DFT results

- gaseous AsMe2(OtBu), name: (tert-butoxy)dimethylarsine: ωB97M-V//ωB97X-D3(BJ) ΔE_relax (cation, neutral geometry → cation geometry) -0.56 eV
- hydroxylated α-Al2O3(0001) surface with 15.3 bridging OH groups per nm², Cl atom (in BCl; bonded to B) of the adsorbed product of the step O-H* + O-BCl2* → (O)2BCl* + HCl (earlier: BCl3 binds at O-H and loses Cl as HCl), coverage 0.73 per nm²: r²SCAN+rVV10 (remark: the product may have lower forms) Cl–B bond length 1.97 angstrom